Ba2NbVO6 (I4/mmm), neutral O vacancy | r2SCAN | change of the net moment by a vacancy: 0.71 μB
Pr2Zn6Si3 (P-62m) | r2SCAN (remark: 4f moments left out) | net moment: 0.00 μB per atom